Relaxed structures from a DFT study of these cases:
- a 2-atom Fe cluster on α-cristobalite SiO2(101) with 2.4 OSiMe3 and 2.4 OH per nm²
- a single Fe adatom on α-cristobalite SiO2(101) with 2.4 OSiMe3 and 2.4 OH per nm²
- a 3-atom Fe cluster on α-cristobalite SiO2(101) with 2.4 OSiMe3 and 2.4 OH per nm²
- a 4-atom Fe cluster on α-cristobalite SiO2(101) with 2.4 OSiMe3 and 2.4 OH per nm²
- a 5-atom Fe cluster on α-cristobalite SiO2(101) with 2.4 OSiMe3 and 2.4 OH per nm²
- a 6-atom Fe cluster on α-cristobalite SiO2(101) with 2.4 OSiMe3 and 2.4 OH per nm²

They can include metastable forms and reference structures, such as a clean host or a free molecule. Learned potentials proposed many of the starting structures, and made any amorphous part.

A slab (C12Fe3H48O64Si36, net moment 10 μB), relaxed in rev-vdW-DF2 with the first 40 atoms held:
163
Lattice="12.8567 0 0 -2.0524 12.6918 0 0 0 30.6" pbc="T T F"
H 7.08 2.814 2
H 3.353 5.987 2
H -0.375 9.16 2
H 8.755 12.333 2
H 1.73 0.184 2.474
H 10.859 3.357 2.474
H 7.132 6.53 2.474
H 3.405 9.703 2.474
O 5.86 1.102 3.332
O 2.133 4.275 3.332
O 11.262 7.448 3.332
O 7.535 10.621 3.332
Si 6.589 2.542 3.355
Si 2.862 5.715 3.355
Si -0.866 8.888 3.355
Si 8.264 12.061 3.355
Si 2.254 0.294 3.843
O 9.266 0.518 3.774
Si 11.383 3.467 3.843
O 5.539 3.691 3.774
Si 7.656 6.64 3.843
O 1.812 6.864 3.774
Si 3.929 9.813 3.843
O 10.942 10.037 3.774
O 0 2.816 3.898
O 9.129 5.989 3.898
O 5.402 9.162 3.898
O 1.675 12.335 3.898
Si 5.232 0.017 4.345
O 2.383 1.84 4.29
Si 1.505 3.19 4.345
O 11.512 5.013 4.29
Si 10.634 6.363 4.345
O 7.785 8.186 4.29
Si 6.907 9.536 4.345
O 4.058 11.358 4.29
O 7.806 2.577 4.414
O 4.078 5.75 4.414
O 0.351 8.923 4.414
O 9.48 12.096 4.414
Si 9.106 1.719 4.852
O 10.419 2.674 4.893
Si 5.379 4.888 4.868
O 6.689 5.848 4.892
Si 1.648 8.063 4.855
O 2.964 9.014 4.891
Si 10.781 11.226 4.869
O -0.773 12.198 4.893
O 5.253 0.657 5.841
O 1.532 3.833 5.85
O 10.678 7.011 5.839
O 6.931 10.157 5.862
O 8.887 1.105 6.333
O 1.402 7.447 6.333
O 10.603 10.567 6.346
O 5.189 4.287 6.366
Si 4.753 0.276 7.344
O 0.334 2.031 7.319
O 9.514 5.16 7.277
Si 10.182 6.643 7.34
O 5.759 8.313 7.315
O 2.016 11.497 7.281
Si 1.057 3.491 7.364
Si 6.438 9.79 7.371
O 3.589 6.847 7.713
O 11.053 0.532 7.79
Si 9.569 1.199 7.8
O 3.657 1.367 7.849
Si 2.126 7.553 7.782
O 9.071 7.713 7.847
Si -1.595 10.662 7.837
O 7.347 3.743 7.864
Si 5.843 4.361 7.856
O -0.033 4.567 7.909
O -0.107 10.019 7.907
O 5.339 10.862 7.91
O -1.449 12.242 8.226
Si 12.557 0.885 8.264
O 9.75 2.735 8.307
Si 8.866 4.101 8.331
Si 5.047 7.249 8.32
O 2.333 9.088 8.269
O 6.016 0.354 8.36
O 2.3 3.531 8.404
O 5.954 5.899 8.398
O 11.43 6.728 8.38
O 7.671 9.845 8.433
Si 1.411 10.44 8.373
O 8.636 0.375 8.82
Si 3.553 2.605 8.897
O 4.912 3.504 8.869
Si -0.151 5.86 8.893
O 1.197 6.768 8.855
Si 8.94 8.944 8.911
O 10.287 9.868 8.872
Si 5.225 12.167 8.885
O 4.942 7.82 9.848
O 12.624 1.345 9.866
O 8.974 4.646 9.865
O 1.534 11.016 9.878
H 4.45 8.65 9.984
H 8.397 5.379 10.135
H 12.162 2.153 10.156
O 3.292 2.076 10.402
O -0.357 5.422 10.441
O 8.748 8.368 10.408
H 0.696 11.316 10.379
O 5.05 11.769 10.44
H 7.545 2.264 10.669
H -0.154 8.535 10.781
H 6.659 6.117 11.012
H 10.961 8.114 11.027
H 5.877 1.794 11.065
H 6.24 9.798 11.108
Fe 0.85 0.007 11.19
H 3.79 5.043 11.326
C 6.913 1.779 11.429
H 7.827 11.978 11.429
H 0.827 3.574 11.507
C -0.891 8.083 11.472
H 9.772 1.042 11.637
Fe -1.141 10.551 11.596
H 2.09 6.898 11.687
Si 7.502 0.034 11.776
H 5.192 4.067 11.808
Si -0.313 6.328 11.855
C 7.262 6.364 11.899
Si 7.934 8.112 11.856
C 9.373 0.08 11.996
Si 3.141 2.701 11.956
C 4.14 4.281 12.04
H 8.036 5.598 12.058
C 6.557 9.346 12.055
H 6.972 2.395 12.342
C 1.318 2.976 12.287
H 0.79 2.003 12.389
C 1.429 6.54 12.492
H -0.883 8.62 12.451
H 5.676 8.872 12.512
H 10.41 5.347 12.653
H 6.891 10.152 12.72
H 6.576 6.293 12.758
H 3.351 0.439 12.931
H 1.862 5.623 12.907
H 4.099 4.721 13.049
H 3.509 11.769 12.986
C 11.432 5.427 13.052
H 7.619 12.666 13.052
C 3.743 1.438 13.185
H 4.836 1.384 13.241
H 11.805 4.404 13.214
Fe 10.864 11.906 13.183
C 4.559 11.976 13.239
H 1.185 3.482 13.256
H 1.43 7.304 13.286
C 9.1 8.343 13.294
H 9.574 9.341 13.269
H 9.888 7.584 13.36
H 5.024 11.036 13.561
H 11.388 5.929 14.03
H 4.573 12.668 14.096
H 3.362 1.692 14.188
H 8.505 8.288 14.222

A slab (C12Fe4H48O64Si36, net moment 14 μB), relaxed in r2SCAN+rVV10 with the first 40 atoms held:
164
Lattice="12.8567 0 0 -2.0524 12.6918 0 0 0 30.6" pbc="T T F"
H 7.08 2.814 2
H 3.353 5.987 2
H -0.375 9.16 2
H 8.755 12.333 2
H 1.73 0.184 2.474
H 10.859 3.357 2.474
H 7.132 6.53 2.474
H 3.405 9.703 2.474
O 5.86 1.102 3.332
O 2.133 4.275 3.332
O 11.262 7.448 3.332
O 7.535 10.621 3.332
Si 6.589 2.542 3.355
Si 2.862 5.715 3.355
Si -0.866 8.888 3.355
Si 8.264 12.061 3.355
Si 2.254 0.294 3.843
O 9.266 0.518 3.774
Si 11.383 3.467 3.843
O 5.539 3.691 3.774
Si 7.656 6.64 3.843
O 1.812 6.864 3.774
Si 3.929 9.813 3.843
O 10.942 10.037 3.774
O 0 2.816 3.898
O 9.129 5.989 3.898
O 5.402 9.162 3.898
O 1.675 12.335 3.898
Si 5.232 0.017 4.345
O 2.383 1.84 4.29
Si 1.505 3.19 4.345
O 11.512 5.013 4.29
Si 10.634 6.363 4.345
O 7.785 8.186 4.29
Si 6.907 9.536 4.345
O 4.058 11.358 4.29
O 7.806 2.577 4.414
O 4.078 5.75 4.414
O 0.351 8.923 4.414
O 9.48 12.096 4.414
Si 9.103 1.722 4.834
Si 5.377 4.892 4.848
Si 1.649 8.069 4.839
O 10.41 2.671 4.865
O 6.681 5.846 4.865
O 2.957 9.016 4.864
Si 10.778 11.235 4.854
O -0.775 12.191 4.864
O 5.279 0.635 5.836
O 10.671 6.999 5.829
O 6.937 10.153 5.844
O 1.522 3.8 5.85
O 8.878 1.121 6.307
O 5.189 4.297 6.336
O 1.43 7.487 6.323
O 10.587 10.639 6.343
O 9.605 5.07 7.224
O 2.115 11.416 7.243
Si 4.839 0.193 7.323
O 0.483 1.889 7.302
Si 10.242 6.554 7.319
O 5.878 8.231 7.261
Si 6.51 9.716 7.339
Si 1.122 3.37 7.358
O 11.094 0.567 7.646
Si 9.599 1.157 7.746
O 3.633 6.94 7.67
O 7.374 3.771 7.757
Si 5.862 4.33 7.806
Si 2.139 7.533 7.77
O -0.111 10.094 7.787
Si -1.62 10.669 7.827
O 3.736 1.228 7.885
O 9.136 7.572 7.901
O 5.399 10.727 7.936
O 0.022 4.384 7.978
O 6.112 0.237 8.31
Si 12.546 0.879 8.289
O 9.697 2.67 8.318
O 2.41 3.434 8.327
Si 8.881 4.062 8.266
O 11.531 6.604 8.287
Si 5.103 7.234 8.273
O 7.774 9.765 8.337
Si 1.387 10.427 8.302
O 5.912 5.841 8.391
O 2.211 9.035 8.37
O -1.549 12.182 8.401
O 8.725 0.245 8.734
O 4.993 3.396 8.788
Si -0.084 5.742 8.85
O 1.278 6.604 8.76
O 10.348 9.749 8.809
Si 5.316 12.065 8.848
Si 3.636 2.518 8.853
Si 8.998 8.86 8.879
O 12.438 1.478 9.792
O 8.947 4.659 9.771
O 5.043 7.84 9.776
O 1.42 11.053 9.797
H 12.01 2.331 9.91
H 4.682 8.722 9.902
H 1.076 11.942 9.931
H 8.399 5.419 9.987
O 3.389 2.001 10.353
O -0.299 5.415 10.415
O 8.728 8.358 10.373
O 5.141 11.689 10.398
H 0.008 8.526 10.487
H 7.684 2.158 10.647
H 5.99 1.725 10.907
H 11.173 8.2 10.866
H 9.902 0.306 11.238
H 3.905 4.941 11.224
H 6.794 6.072 11.21
C 6.988 1.687 11.347
C -0.669 8.143 11.256
H 6.383 9.892 11.325
H 0.933 3.617 11.413
H 2.271 6.797 11.579
Si -0.153 6.426 11.726
Si 5.458 12.634 11.746
H 5.255 3.952 11.783
Si 3.177 2.646 11.877
Si 8.038 8.108 11.86
H 0.824 1.974 12.043
C 4.206 4.198 11.968
H 8.31 5.586 12.02
C 7.509 6.327 12.002
C 1.358 2.922 12.138
H -0.595 8.822 12.109
C 6.525 9.157 12.116
C 7.287 12.646 12.107
H 5.63 8.537 12.162
H 6.978 2.3 12.258
C 1.583 6.493 12.371
H 7.681 11.672 12.396
H 10.553 5.617 12.588
H 1.931 5.545 12.777
H 3.425 11.776 12.837
H 3.338 0.407 12.91
H 9.546 0.651 12.928
H 6.958 6.208 12.944
H 4.149 4.67 12.952
C 11.569 5.632 13.007
H 9.58 9.625 13.035
C 3.75 1.397 13.124
H 1.175 3.311 13.144
H 10.197 7.977 13.122
H 6.611 9.694 13.062
C 4.469 11.895 13.133
H 4.835 1.316 13.166
H 11.927 4.605 13.163
H 1.646 7.244 13.164
C 9.291 8.577 13.154
H 4.849 10.912 13.408
H 11.595 6.206 13.943
H 4.5 12.532 14.021
H 3.403 1.686 14.12
H 8.851 8.46 14.148
Fe 8.446 2.93 14.558
Fe 10.05 4.563 14.558
Fe 6.381 3.519 15.319
Fe 7.981 5.158 15.368

A slab (C12Fe4H48O64Si36, net moment 12 μB), relaxed in r2SCAN+rVV10 with the first 40 atoms held:
164
Lattice="12.8567 0 0 -2.0524 12.6918 0 0 0 30.6" pbc="T T F"
H 7.08 2.814 2
H 3.353 5.987 2
H -0.375 9.16 2
H 8.755 12.333 2
H 1.73 0.184 2.474
H 10.859 3.357 2.474
H 7.132 6.53 2.474
H 3.405 9.703 2.474
O 5.86 1.102 3.332
O 2.133 4.275 3.332
O 11.262 7.448 3.332
O 7.535 10.621 3.332
Si 6.589 2.542 3.355
Si 2.862 5.715 3.355
Si -0.866 8.888 3.355
Si 8.264 12.061 3.355
Si 2.254 0.294 3.843
O 9.266 0.518 3.774
Si 11.383 3.467 3.843
O 5.539 3.691 3.774
Si 7.656 6.64 3.843
O 1.812 6.864 3.774
Si 3.929 9.813 3.843
O 10.942 10.037 3.774
O 0 2.816 3.898
O 9.129 5.989 3.898
O 5.402 9.162 3.898
O 1.675 12.335 3.898
Si 5.232 0.017 4.345
O 2.383 1.84 4.29
Si 1.505 3.19 4.345
O 11.512 5.013 4.29
Si 10.634 6.363 4.345
O 7.785 8.186 4.29
Si 6.907 9.536 4.345
O 4.058 11.358 4.29
O 7.806 2.577 4.414
O 4.078 5.75 4.414
O 0.351 8.923 4.414
O 9.48 12.096 4.414
Si 9.105 1.726 4.828
Si 5.375 4.891 4.848
Si 1.651 8.064 4.844
O 10.412 2.672 4.864
O 6.681 5.841 4.863
O 2.951 9.022 4.866
Si 10.774 11.237 4.85
O -0.771 12.184 4.866
O 5.3 0.625 5.841
O 1.564 3.802 5.842
O 10.664 6.996 5.833
O 6.909 10.15 5.85
O 8.878 1.137 6.302
O 5.166 4.285 6.328
O 1.456 7.46 6.326
O 10.54 10.661 6.341
O 0.445 1.9 7.24
O 9.49 5.11 7.198
O 5.786 8.262 7.248
O 2.024 11.474 7.237
Si 4.805 0.231 7.32
Si 1.091 3.38 7.324
Si 10.177 6.57 7.312
Si 6.441 9.734 7.346
O 11.06 0.596 7.694
Si 9.571 1.207 7.749
O 3.711 1.304 7.815
O 7.311 3.733 7.79
O -0.031 4.417 7.847
Si 5.819 4.354 7.804
O 3.586 6.932 7.837
Si 2.093 7.519 7.811
O -0.192 10.113 7.785
Si -1.696 10.706 7.831
O 9.096 7.625 7.874
O 5.364 10.789 7.94
Si 1.313 10.432 8.231
Si 12.529 0.926 8.279
O 9.676 2.724 8.308
Si 8.815 4.091 8.261
O 5.926 5.874 8.334
O 11.433 6.575 8.323
Si 5.092 7.272 8.336
O 2.132 9.059 8.327
O 6.018 0.227 8.379
O 2.316 3.433 8.375
O 7.698 9.777 8.36
O -1.583 12.217 8.404
O 8.657 0.324 8.719
Si 3.587 2.547 8.845
O 4.908 3.475 8.805
Si -0.159 5.703 8.818
O 1.168 6.625 8.778
O 10.274 9.803 8.825
Si 8.939 8.887 8.877
Si 5.28 12.106 8.872
O 12.487 1.577 9.76
O 8.88 4.716 9.758
O 5.196 7.948 9.78
O 1.354 11.045 9.775
H 12.165 2.478 9.864
H 8.283 5.443 9.962
H 1.056 11.948 9.951
O 3.377 1.936 10.317
O -0.365 5.191 10.331
H 7.622 2.329 10.399
H 4.428 8.114 10.436
O 8.7 8.366 10.374
O 5.201 11.829 10.462
H -0.124 8.203 10.655
H 10.998 7.929 10.901
H 6.046 1.835 11.011
H 10.03 1.141 11.063
H 6.576 6.239 11.055
H 6.079 9.546 11.233
Fe 2.302 9.916 11.218
H 8.079 12.087 11.19
C 7.109 1.884 11.254
H 3.775 4.809 11.292
C -0.875 7.813 11.352
Si 7.808 0.202 11.642
C 9.677 0.283 11.638
H 0.886 3.335 11.577
H 1.996 6.087 11.696
Si -0.448 6.055 11.754
Si 7.987 8.123 11.845
Si 3.187 2.461 11.891
H 5.168 3.929 11.9
C 7.214 6.432 11.92
C 4.097 4.082 12.045
H 7.951 5.632 12.027
H 0.878 1.641 12.055
H 7.238 2.567 12.098
C 6.691 9.434 12.139
C 1.365 2.602 12.229
Fe 2.731 7.899 12.16
H -0.817 8.442 12.244
H 10.226 5.092 12.329
Fe 4.256 9.572 12.282
H 7.154 10.389 12.383
C 1.263 6.078 12.528
H 10.069 0.382 12.654
H 3.563 0.166 12.776
C 11.202 5.13 12.818
H 6.561 6.385 12.797
H 11.547 4.1 12.945
C 3.914 1.176 13.014
H 5.002 1.163 12.966
H 3.954 4.539 13.028
H 6.105 9.106 13.024
H 1.506 5.208 13.138
H 9.766 9.282 13.116
H 1.339 6.971 13.199
H 9.976 7.534 13.232
C 9.236 8.331 13.204
H 4.144 11.785 13.194
H 1.184 2.889 13.268
C 5.133 12.267 13.284
Fe 2.298 9.735 13.543
H 11.082 5.569 13.81
H 5.813 11.555 13.754
H 7.066 0.404 13.989
H 3.632 1.377 14.051
H 8.711 8.331 14.164

A slab (C12Fe4H48O64Si36, net moment 12 μB), relaxed in r2SCAN+rVV10 with the first 40 atoms held:
164
Lattice="12.8567 0 0 -2.0524 12.6918 0 0 0 30.6" pbc="T T F"
H 7.08 2.814 2
H 3.353 5.987 2
H -0.375 9.16 2
H 8.755 12.333 2
H 1.73 0.184 2.474
H 10.859 3.357 2.474
H 7.132 6.53 2.474
H 3.405 9.703 2.474
O 5.86 1.102 3.332
O 2.133 4.275 3.332
O 11.262 7.448 3.332
O 7.535 10.621 3.332
Si 6.589 2.542 3.355
Si 2.862 5.715 3.355
Si -0.866 8.888 3.355
Si 8.264 12.061 3.355
Si 2.254 0.294 3.843
O 9.266 0.518 3.774
Si 11.383 3.467 3.843
O 5.539 3.691 3.774
Si 7.656 6.64 3.843
O 1.812 6.864 3.774
Si 3.929 9.813 3.843
O 10.942 10.037 3.774
O 0 2.816 3.898
O 9.129 5.989 3.898
O 5.402 9.162 3.898
O 1.675 12.335 3.898
Si 5.232 0.017 4.345
O 2.383 1.84 4.29
Si 1.505 3.19 4.345
O 11.512 5.013 4.29
Si 10.634 6.363 4.345
O 7.785 8.186 4.29
Si 6.907 9.536 4.345
O 4.058 11.358 4.29
O 7.806 2.577 4.414
O 4.078 5.75 4.414
O 0.351 8.923 4.414
O 9.48 12.096 4.414
Si 9.103 1.724 4.832
Si 5.378 4.892 4.849
Si 1.647 8.067 4.838
O 10.412 2.67 4.868
O 6.682 5.846 4.866
O 2.956 9.013 4.865
Si 10.78 11.231 4.852
O -0.781 12.199 4.867
O 5.268 0.658 5.826
O 1.515 3.81 5.843
O 10.678 7.002 5.828
O 6.935 10.154 5.848
O 8.877 1.13 6.309
O 5.198 4.306 6.343
O 1.416 7.46 6.311
O 10.62 10.599 6.331
O 2.034 11.506 7.226
Si 4.777 0.27 7.317
O 9.562 5.135 7.256
Si 10.203 6.618 7.32
O 5.776 8.309 7.272
Si 6.46 9.771 7.346
O 0.379 2.026 7.378
Si 1.082 3.486 7.361
O 11.049 0.586 7.705
O 3.588 6.899 7.695
Si 9.558 1.208 7.762
O 3.709 1.371 7.82
O 7.356 3.801 7.817
Si 5.851 4.385 7.821
Si 2.124 7.58 7.755
O 9.087 7.664 7.832
Si -1.6 10.662 7.822
O 0.01 4.563 7.904
O -0.102 10.077 7.879
O 5.375 10.832 7.903
O 2.298 9.109 8.229
O 6.045 0.313 8.315
Si 12.527 0.885 8.252
O 9.708 2.727 8.296
O 2.357 3.54 8.34
Si 8.869 4.109 8.299
O 11.455 6.706 8.336
Si 5.05 7.27 8.279
Si 1.416 10.477 8.325
O -1.528 12.222 8.271
O 5.924 5.913 8.359
O 7.704 9.799 8.379
O 8.653 0.347 8.761
Si 3.593 2.616 8.84
O 4.945 3.506 8.822
O 1.204 6.779 8.809
O 10.307 9.806 8.809
Si 5.252 12.145 8.845
Si -0.126 5.864 8.858
Si 8.96 8.906 8.869
O 8.965 4.671 9.815
O 4.974 7.862 9.789
O 1.568 11.121 9.779
O 12.506 1.297 9.858
H 4.515 8.698 9.923
H 8.391 5.396 10.079
H 12.097 2.115 10.161
O 3.309 2.105 10.331
O -0.334 5.431 10.395
O 8.756 8.342 10.356
H 0.79 11.227 10.424
O 5.083 11.76 10.394
H 7.333 2.227 10.62
H 6.635 6.134 10.844
H -0.154 8.536 10.862
H 10.967 8.077 11.03
H 5.727 1.665 11.07
H 6.315 9.838 11.056
Fe -1.584 12.527 11.126
H 9.681 1.004 11.303
C 6.765 1.712 11.4
H 0.875 3.604 11.461
H 3.83 4.94 11.459
C -0.904 8.036 11.499
Si 7.47 0.018 11.73
H 2.071 6.9 11.654
Fe -1.09 10.378 11.686
Si -0.303 6.286 11.82
C 7.178 6.367 11.763
Si 7.924 8.079 11.774
H 7.835 12.007 11.751
Si 3.108 2.617 11.888
H 5.203 3.931 11.897
C 9.31 0.216 11.964
H 7.906 5.581 11.978
C 6.615 9.371 11.992
C 4.157 4.138 12.126
C 1.317 2.964 12.227
H 0.762 2.017 12.287
H 6.819 2.33 12.3
H 4.023 0.359 12.387
C 1.432 6.502 12.447
H -0.937 8.513 12.503
H 5.722 8.944 12.453
Fe 0.145 12.075 12.519
H 10.446 5.257 12.563
H 6.434 6.323 12.564
H 6.993 10.155 12.65
H 1.884 5.586 12.819
H 3.594 11.523 12.895
H 9.544 0.513 12.991
C 3.665 1.205 13.006
C 11.451 5.349 12.981
H 11.837 4.338 13.126
H 1.202 3.456 13.197
H 4.099 4.516 13.15
C 9.081 8.205 13.221
H 9.599 9.173 13.243
C 4.577 11.903 13.184
H 1.43 7.232 13.262
H 9.826 7.413 13.261
Fe 10.827 11.775 13.298
H 4.516 1.46 13.643
H 5.152 11.065 13.575
H 2.854 0.909 13.708
H 11.378 5.824 13.962
H 4.439 12.618 13.999
H 8.483 8.14 14.136

A slab (C12Fe4H48O64Si36, net moment 12 μB), relaxed in r2SCAN+rVV10 with the first 40 atoms held:
164
Lattice="12.8567 0 0 -2.0524 12.6918 0 0 0 30.6" pbc="T T F"
H 7.08 2.814 2
H 3.353 5.987 2
H -0.375 9.16 2
H 8.755 12.333 2
H 1.73 0.184 2.474
H 10.859 3.357 2.474
H 7.132 6.53 2.474
H 3.405 9.703 2.474
O 5.86 1.102 3.332
O 2.133 4.275 3.332
O 11.262 7.448 3.332
O 7.535 10.621 3.332
Si 6.589 2.542 3.355
Si 2.862 5.715 3.355
Si -0.866 8.888 3.355
Si 8.264 12.061 3.355
Si 2.254 0.294 3.843
O 9.266 0.518 3.774
Si 11.383 3.467 3.843
O 5.539 3.691 3.774
Si 7.656 6.64 3.843
O 1.812 6.864 3.774
Si 3.929 9.813 3.843
O 10.942 10.037 3.774
O 0 2.816 3.898
O 9.129 5.989 3.898
O 5.402 9.162 3.898
O 1.675 12.335 3.898
Si 5.232 0.017 4.345
O 2.383 1.84 4.29
Si 1.505 3.19 4.345
O 11.512 5.013 4.29
Si 10.634 6.363 4.345
O 7.785 8.186 4.29
Si 6.907 9.536 4.345
O 4.058 11.358 4.29
O 7.806 2.577 4.414
O 4.078 5.75 4.414
O 0.351 8.923 4.414
O 9.48 12.096 4.414
Si 9.106 1.725 4.83
Si 5.375 4.89 4.846
Si 1.652 8.064 4.846
Si 10.771 11.237 4.847
O 10.412 2.673 4.866
O 6.682 5.84 4.866
O 2.951 9.024 4.867
O -0.771 12.18 4.868
O 5.323 0.617 5.848
O 1.545 3.801 5.845
O 10.674 7.002 5.831
O 6.91 10.151 5.853
O 8.895 1.129 6.304
O 5.162 4.268 6.319
O 1.48 7.451 6.327
O 10.494 10.661 6.33
O 0.449 1.886 7.246
O 9.519 5.089 7.168
O 5.81 8.247 7.242
O 2.03 11.455 7.194
Si 4.816 0.205 7.321
Si 1.095 3.368 7.334
Si 10.194 6.554 7.306
Si 6.464 9.717 7.353
O 11.064 0.583 7.733
O 7.332 3.716 7.745
O -0.205 10.082 7.662
Si 9.575 1.199 7.758
O 3.718 1.276 7.815
Si 5.837 4.332 7.786
Si 2.109 7.525 7.817
Si -1.7 10.682 7.8
O -0.023 4.389 7.897
O 3.611 6.962 7.869
O 9.102 7.593 7.879
O 5.387 10.758 7.979
Si 8.827 4.085 8.237
Si 1.274 10.428 8.173
Si 12.548 0.903 8.29
O 9.685 2.716 8.313
O 5.948 5.85 8.309
O 11.452 6.562 8.315
Si 5.135 7.259 8.349
O 2.101 9.066 8.328
O 6.005 0.172 8.414
O 2.345 3.423 8.354
O 7.728 9.759 8.36
O -1.566 12.189 8.385
O 8.641 0.323 8.72
Si 3.607 2.529 8.835
O 4.942 3.438 8.789
Si -0.144 5.701 8.836
O 1.191 6.61 8.771
O 10.301 9.77 8.812
Si 8.962 8.859 8.88
Si 5.286 12.08 8.9
O 8.878 4.732 9.723
O 1.183 11.097 9.69
O 12.546 1.539 9.781
O 5.3 7.876 9.812
H 0.857 12.002 9.803
H 12.218 2.435 9.908
H 8.317 5.494 9.905
O 3.39 1.931 10.307
O -0.34 5.25 10.371
H 4.528 8.249 10.407
O 8.736 8.341 10.379
H 7.974 2.379 10.493
H -0.126 8.303 10.522
O 5.263 11.81 10.509
H 10.263 0.628 10.762
H 6.327 1.883 10.88
H 11.046 7.985 10.959
H 6.396 9.761 11.111
H 6.646 6.189 11.194
Fe 2.145 10.079 11.183
C 7.354 1.901 11.251
H 3.902 4.805 11.309
C -0.782 7.92 11.311
H 2.138 6.397 11.383
C 9.834 0.141 11.636
H 1.01 3.407 11.603
Si 7.972 0.191 11.656
Si -0.262 6.194 11.747
H 8.172 11.812 11.673
H 5.304 3.867 11.804
Fe 4.286 9.994 11.844
Si 3.279 2.459 11.887
Si 8.036 8.124 11.865
C 4.249 4.048 12.018
H 8.133 5.626 12.014
C 7.36 6.398 11.997
Fe 2.963 8.126 12.018
H 7.382 2.539 12.139
C 6.659 9.366 12.098
H 0.943 1.742 12.178
H -0.658 8.586 12.17
C 1.477 2.689 12.281
C 1.529 6.292 12.306
H 10.211 0.664 12.522
H 5.795 8.826 12.551
H 3.605 0.143 12.724
H 10.501 5.293 12.677
H 5.09 1.076 12.836
H 1.898 5.416 12.839
H 6.973 10.174 12.761
H 6.802 6.317 12.935
C 4.008 1.136 12.959
H 4.184 4.48 13.021
C 11.539 5.344 13.013
H 1.608 7.17 13.002
H 9.773 9.413 13.075
H 11.89 4.321 13.163
H 10.075 7.682 13.244
C 9.293 8.439 13.198
H 1.342 3.044 13.306
H 4.472 11.617 13.323
C 5.329 12.328 13.338
Fe 2.57 9.901 13.457
H 7.029 0.499 13.912
H 6.124 11.857 13.924
H 3.804 1.325 14.017
H 11.564 5.854 13.978
H 8.778 8.443 14.164
